First-principles data

When SiF3I* on Si-terminated NiSi2(111) is calculated with r2SCAN+rVV10//rev-vdW-DF2 (remark: the same calculation in rev-vdW-DF2 missed its lab check), the adsorption energy (negative if bound) is -0.37 eV and the formation energy (against HF(g), SiH4(g), HI(g) and H2(g)) is -5.10 eV. We ran optB88-vdW//r2SCAN+rVV10 on the reaction Ru(tmm)(CO)3 → Ru(tmm)(CO)2* + CO (Ru(tmm)(CO)3 = tricarbonyl(trimethylenemethane)ruthenium) at a full inhibitor layer of (dimethylamino)trimethylsilane (bound by SiMe3(NMe2) + H* → SiC3H9* + C2H7N; 3.4 per nm²), less one molecule per cell, on amorphous InGaZnO4 with 6.9 OH per nm² (1.16 nm² cell) (remark: not checked against measurements; from a constrained structure, not a true saddle; one patch of a glass that a learned potential made; the slab has a lower form) and found that its transition-state energy (relative to the separated reactants) is 1.65 eV, its activation barrier (from the adsorbed state) is 2.41 eV and its shift of the transition-state energy by the inhibitor (inhibited less uninhibited surface, each at its best site) is 1.09 eV. We ran r2SCAN+rVV10 on ZrO2, tetragonal, S.G. P42/nmc, 6.25% of cation sites occupied by Ce (in-plane cell vectors of the polar phase's (001) plane scaled by +2% biaxial strain, own orientation of lowest energy, one special quasi-random Zr30Ce2O64 cell) (remark: the tetragonal cell is distorted, and is tetragonal only on average) and found that its mean Bader charge of Ce is 2.41 e, its mean Bader charge of Zr is 2.68 e and its mean Bader charge of O is -1.33 e. When gaseous ZrI (name: zirconium monoiodide) is calculated with PBE0-D3(BJ)//ωB97X-D3(BJ) (remark: not checked against measurements; probably a little low, as the bonds to iodine come out too short), the anion vertical detachment energy is 1.06 eV. We ran HSE06 on the C vacancy neighboring a Si antisite on the C site (V_{C}–Si_{C}) in 4H-SiC (4H polytype, charge +1, spin 1/2, on the quasi-cubic site of C and the quasi-cubic site of C, about C1 symmetry, nucleus: Si with 2 C at 1.89 Å and 2 Si at 2.20 to 2.56 Å, 3.2 Å from the atom with the most spin) (remark: the isotropic part lacks core polarization) and found that its principal ²⁹Si hyperfine value (smallest in size) is -176 MHz, its principal ²⁹Si hyperfine value (middle in size) is -181 MHz and its principal ²⁹Si hyperfine value (largest in size) is -210 MHz. When dissociative electron attachment to gas-phase SbH2(vinyl) yielding SbH2⁻ and neutral C2H3 is calculated with CCSD(T)//ωB97X-D3(BJ) (remark: not checked against measurements), the thermochemical threshold energy at 0 K is 1.38 eV. When the reaction CH3C(CH2)NC(CH3)NC(CH2)CH2* → CH3C(CH)NC(CH3)NC(CH2)CH2* + H* on Cu(111) is calculated with RPBE//rev-vdW-DF2 (remark: not checked against measurements), the reaction energy (each species adsorbed separately) is 0.38 eV. We ran LC-ωPBE-D3(BJ)/SMD//B3LYP-D4 with no outer waters on the aqueous conversion of [TeO(OH)2(H2O)] (seesaw, singlet) to [TeO(OH)2] (trigonal pyramidal, singlet) (balanced with H2O(l)) (remark: not checked against measurements) and found that its standard Gibbs energy change at 25 °C is -8.9 kJ/mol. We ran transition-state theory on r2SCAN+rVV10 on one Xe atom in amorphous sp²-bonded BN (at one cell's bottleneck, in a ring of 8 B and 8 N atoms, centred 2.44 Å from the nearest atom of the undisturbed glass, closest contact Xe to B 2.63 Å) (remark: not checked against measurements; the glass is a bond-switching model; uncertain by an order of magnitude or more; a real film may be far more permeable) and found that its log10 of the permeability in mol/(m s Pa) (that cell's, dilute gas, 25 °C) is -72.5, its log10 of the permeability in mol/(m s Pa) (that cell's, dilute gas, 200 °C) is -51.2 and its log10 of the permeability in mol/(m s Pa) (that cell's, dilute gas, 400 °C) is -40.3. When Au on Zn's site in wurtzite ZnO [P63mc] (charge +2, spin 1/2, about Cs symmetry, nucleus: O with 4 Zn at 1.94 to 1.98 Å, 3.09 Å from the atom with the most spin, mean of 2 alike) is calculated with r2SCAN on HSE06 geometries, the quadrupole coupling eQVzz/h of ¹⁷O is -0.68 MHz and the net spin on the atom (in its Voronoi cell) is 0.038 electrons. We ran r²SCAN on a Ga atom (bonded to 5 O; 2.85 Å from the defect) at interstitial H (charge -1; as H on metal; nearest metals Ga at 1.6 Å, Ga at 1.7 Å, Ga at 2.9 Å, Ga at 3.1 Å and Ga at 3.2 Å) in amorphous In-Ga-Zn oxide (In:Ga:Zn = 1:4:1) (remark: not checked against measurements; a learned potential made the glass; usually not the lowest form at this charge; without the cell's charged background, about 0.2 eV higher per unit of positive charge; with the core hole its sign may differ) and found that its initial-state Ga 1s binding-energy shift (relative to its element's mean in the defect-free film) is 0.19 eV and its initial-state Ga 1s binding-energy shift (relative to the same atom without the defect) is -0.02 eV. When the reaction H2* → 2 H* on Ir(111) precovered with 1.2 (MeCp) per nm² (surface cell area 1.61 nm²) is calculated with optB88-vdW//rev-vdW-DF2 (remark: not checked against measurements), the reaction energy (each species adsorbed separately) is -0.68 eV. When S substituting for O (S_{O}) in m-HfO2 (global-minimum configuration found for each charge state) is calculated with HSE06 (remark: the supercell may bias an open shell's anisotropy; not checked against measurements), the lowest principal value of the elastic dipole (positive if it expands the crystal) (charge -1, Fermi level at the valence band top) is 1.4 eV, the middle principal value of the elastic dipole (positive if it expands the crystal) (charge -1, Fermi level at the valence band top) is 11.3 eV and the highest principal value of the elastic dipole (positive if it expands the crystal) (charge -1, Fermi level at the valence band top) is 22.2 eV. When Ar/graphene (single atom, free-standing sheet, C₆-ring vacancy with its 6 edge atoms replaced by O) is calculated with rev-vdW-DF2 on r2SCAN+rVV10 geometries (remark: r2SCAN+rVV10 missed its lab check on the few such cases measured), the adsorption energy (in its physisorption well, negative if bound) is -0.112 eV. When substitutional Al on the W site in amorphous W4N (average over sites) is calculated with r²SCAN (remark: not checked against measurements; a learned potential made the glass; sites were chosen for an easy hop of the host's atom), the binding energy to a neighbouring W vacancy (positive if they attract) is 0.20 eV, the barrier to hop into a neighbouring W vacancy is 0.42 eV and the activation energy of the vacancy hop relative to W's own (barrier difference less binding) is -0.64 eV. When an isolated neutral Si–Xe atom pair (lowest state found, E(AB) − E(A) − E(B)) is calculated with scalar-relativistic MP2 (remark: not checked against measurements), the interaction energy (1.6 Å apart) is 17.61 eV, the interaction energy (1.8 Å apart) is 8.313 eV, the interaction energy (2 Å apart) is 3.850 eV, the interaction energy (2.2 Å apart) is 1.724 eV, the interaction energy (2.4 Å apart) is 0.713 eV and the interaction energy (2.6 Å apart) is 0.237 eV.